Computed values

At the transition-state theory on r2SCAN-D4//PBE0-D3(BJ) level, the gas-phase reaction Rh(iPr-amd)(CO)2 + NH3 → Rh(NH2)(CO)2 + HiPr-amd (iPr-amd: N,N'-diisopropylacetamidinato) (remark: not checked against measurements; the saddle lies below the separated products; the barrier from the reactants' complex may be much higher) shows a log10(k′/s⁻¹), with k′ the pseudo-first-order rate constant at 100 Pa co-reactant and 300 °C of -2.6 and a log10(k′/s⁻¹), with k′ the pseudo-first-order rate constant at 100 Pa co-reactant and 400 °C of -0.7.

At the transition-state theory on ωB97M(2)//PBE0-D3(BJ) level, the gas-phase reaction Zr(OtBu)4 + H2S → Zr(OtBu)3(SH) + tBuOH (remark: not checked against measurements; the saddle lies below the separated products; the barrier from the reactants' complex may be much higher) shows a log10(k′/s⁻¹), with k′ the pseudo-first-order rate constant at 100 Pa co-reactant and 200 °C of -0.9, a log10(k′/s⁻¹), with k′ the pseudo-first-order rate constant at 100 Pa co-reactant and 300 °C of -0.7 and a log10(k′/s⁻¹), with k′ the pseudo-first-order rate constant at 100 Pa co-reactant and 400 °C of -0.5.

At the transition-state theory on ωB97M(2)//PBE0-D3(BJ) level, the gas-phase reaction Rh(Me-amd)(CO)2 + H2 → RhH(CO)2 + HMe-amd (Me-amd: N,N'-dimethylacetamidinato) (remark: not checked against measurements; the saddle lies below the separated products; a lower saddle may have been missed; oxidative addition wasn't searched) shows a log10(k′/s⁻¹), with k′ the pseudo-first-order rate constant at 100 Pa co-reactant and 400 °C of -2.3.

According to transition-state theory on ωB97M-V//PBE0-D3(BJ), the gas-phase reaction AlMeCl2 + HF → AlMeFCl + HCl (remark: not checked against measurements; the saddle lies below the separated products; the reactants first form a complex; the barrier from the reactants' complex may be much higher) has a log10(k′/s⁻¹), with k′ the pseudo-first-order rate constant at 100 Pa co-reactant and 200 °C of 6.5, a log10(k′/s⁻¹), with k′ the pseudo-first-order rate constant at 100 Pa co-reactant and 300 °C of 5.8 and a log10(k′/s⁻¹), with k′ the pseudo-first-order rate constant at 100 Pa co-reactant and 400 °C of 5.4.

At the transition-state theory on r2SCAN-D4//ωB97M-V level, the gas-phase reaction Ir(iPr-amd)(chd) + NH3 → Ir(NH2)(chd) + HiPr-amd (chd: 1,3-cyclohexadiene, iPr-amd: N,N'-diisopropylacetamidinato) (remark: not checked against measurements; the saddle lies below the separated products; the barrier from the reactants' complex may be much higher) shows a log10(k′/s⁻¹), with k′ the pseudo-first-order rate constant at 100 Pa co-reactant and 200 °C of -1.5, a log10(k′/s⁻¹), with k′ the pseudo-first-order rate constant at 100 Pa co-reactant and 300 °C of -0.9 and a log10(k′/s⁻¹), with k′ the pseudo-first-order rate constant at 100 Pa co-reactant and 400 °C of -0.5.